Calculations on substitutional zirconium on the nitrogen sublattice of an unsupported β-ZrNCl monolayer with r²SCAN+rVV10 + SOC (remark: the same atoms are lower as another defect; such values missed their lab check) yield a double donor level (1+/2+) above E_v of 1.00 eV, a double donor level (1+/2+) below E_c of 1.19 eV and a position of the +2/+1 defect transition level relative to E_vac of -5.95 eV.
Calculations on phosphorus substituting for sulfur in 2H-MoS2 (space group P6_3/mmc) with HSE (remark: may be too deep; not checked against measurements) yield an acceptor level (1-/0) above E_v of 0.13 eV and an acceptor level (1-/0) below E_c of 1.32 eV.